PBEsol predicts that Ag2Cr3Se4S2Te (P3, trigonal) (remark: doubtful: the cell and its end members may not have kept one structure) has an alloy formation enthalpy from the P-62m parent compounds Ag2Cr3S6Te and Ag2Cr3Se6Te of -1.760 meV atom⁻¹.